At the r²SCAN level, orthorhombic Co5Ti (space group Cmmm) (remark: metallic, and in good metals electrons carry most of the heat) shows a B/G of 2.39, a longitudinal speed of sound of 6.03 km s⁻¹, a transverse elastic wave velocity vt of 3.13 km s⁻¹, an average elastic wave velocity vm of 3.50 km s⁻¹, a T_Debye of 463 K and a minimum lattice contribution to the thermal conductivity of 1.3 W/(m·K).
According to r²SCAN, K2ZnP4O12 (space group Cc) has a B/G of 1.67, a longitudinal speed of sound of 5.04 km s⁻¹, a transverse elastic wave velocity vt of 2.91 km s⁻¹, an average elastic wave velocity vm of 3.23 km s⁻¹, a T_Debye of 402 K and a minimum lattice contribution to the thermal conductivity of 1.1 W/(m·K).
According to r²SCAN, Rb2Sr(SeO4)2 (space group R-3m) has a B/G of 2.13, a longitudinal speed of sound of 3.98 km s⁻¹, a transverse elastic wave velocity vt of 2.14 km s⁻¹, an average elastic wave velocity vm of 2.39 km s⁻¹, a T_Debye of 281 K and a minimum lattice contribution to the thermal conductivity of 0.72 W/(m·K).
According to r²SCAN, rhombohedral FeTi2V3 (space group R-3m) (remark: metallic, and in good metals electrons carry most of the heat) has a B/G of 2.72, a longitudinal speed of sound of 6.50 km s⁻¹, a transverse elastic wave velocity vt of 3.23 km s⁻¹, an average elastic wave velocity vm of 3.62 km s⁻¹, a T_Debye of 447 K and a minimum lattice contribution to the thermal conductivity of 1.2 W/(m·K).